Simulation summary

| crystal | symmetry | system | functional | result |
|---|---|---|---|---|
| IrNi3GeSi3 | Pm, No. 6 | Al at the Si position (next to 2 Ge, 1 Ir and 5 Ni), 1 out of 12 | r2SCAN | density of states within about 0.4 eV of the Fermi level 0.267 states/eV per atom |
| PdNiGeSi | Pmc21, No. 26 | Pt at the Ni position, 1 out of 8 | SevenNet-0 (machine-learned potential) | substitution energy -0.2 eV |